neutral Os atom interacting with a neutral Tl atom in vacuum, lowest potential curve found, separated-atom asymptote set to zero
functional: scalar-relativistic CCSD(T)
remark: not checked against measurements; lacks spin-orbit coupling, which matters here
pair potential V(r) at r = 1.2 Å: 147.4 eV
pair potential V(r) at r = 1.3 Å: 96.78 eV
pair potential V(r) at r = 1.4 Å: 63.73 eV
pair potential V(r) at r = 1.5 Å: 41.97 eV
pair potential V(r) at r = 2 Å: 3.256 eV
pair potential V(r) at r = 2.4 Å: -1.476 eV

an isolated pair of neutral Lu atoms, lowest electronic state found, relative to the separate atoms
functional: scalar-relativistic MP2
remark: not checked against measurements
pair potential V(r) at r = 1.1 Å: 148.9 eV
pair potential V(r) at r = 1.2 Å: 92.61 eV
pair potential V(r) at r = 1.3 Å: 58.45 eV
pair potential V(r) at r = 1.4 Å: 37.13 eV
pair potential V(r) at r = 2 Å: 2.404 eV
pair potential V(r) at r = 2.2 Å: 0.892 eV